Compound	Symmetry	Theory	Calculated energy band gap [eV]
LaTi2N3	I4/mmm	r²SCAN	0.00
Sr2MgIrO6	I4/m	HSE06	1.56
CaTcO3	Pnma	HSE06	2.58
TcAs4	Cc	an optimally tuned hybrid with spin-orbit coupling	0.37